DFT results

| compound | space group | case | method | remark | result |
|---|---|---|---|---|---|
| atomic H adsorbed on Mo(321) precovered with 1.8 PhEt per nm² | - | 1.67 nm² cell, PhEt: ethylbenzene | rev-vdW-DF2 | - | shortest H–Mo bond length between adsorbate and surface 1.90 Å |
| Si0.5Ge0.5(100) p(2×2), clean, with buckled (asymmetric) dimers | - | etch step SF6(g) → 2 F (each on 1 Si) + SF4 (on 1 Ge), where the SF4 is held only through its F, with no bond from its S to the surface (SF6 breaking its S-F bond), periodic slab with a lateral area of 1.22 nm² | transition-state theory on r2SCAN+rVV10 | not checked against measurements; one random arrangement of the alloy | log10(r/s⁻¹) for barrier crossing per vacant site from the gas at 1 Torr and 25 °C 0.2; log10(r/s⁻¹) for barrier crossing per vacant site from the gas at 1 Torr and 250 °C 1.4; log10(r/s⁻¹) for barrier crossing per vacant site from the gas at 1 Torr and 600 °C 2.4; log10 of the elementary-step rate constant in s⁻¹ from the adsorbed state at T = 25 °C 6.5; log10 of the elementary-step rate constant in s⁻¹ from the adsorbed state at T = 250 °C 9.3; log10 of the elementary-step rate constant in s⁻¹ from the adsorbed state at T = 600 °C 10.8 |
| wurtzite GaN | P63mc | B on Ga's site, charge +1, C3v symmetry, local vibrational mode: the 4th highest of 6, mostly of atoms other than the defect's B, 2-fold degenerate, in a phonon gap | DFT-r2SCAN | - | kinetic energy distribution (KED) fraction for the more strongly contributing of 2 N atoms located 1.53 Å from the defect B 0.28; fraction of the mode's kinetic energy on an N atom 1.53 Å from the defect's B (smaller fraction of 2 such atoms) 0.28; fraction of the mode's kinetic energy on one N atom 1.54 Å from the defect B atom 0.28 |
| splitting of Zr(CH3O)(CH3)* into Zr(CH3)* and CH3O* on the silicon-terminated (021) face of ZrSi2 (c the shortest axis, b the longest) | - | - | r2SCAN+rVV10//rev-vdW-DF2 | the same calculation in rev-vdW-DF2 missed its lab check; the barrier may be too low, as DFT didn't follow the whole path | Ea from the adsorbed reactant 0.97 eV |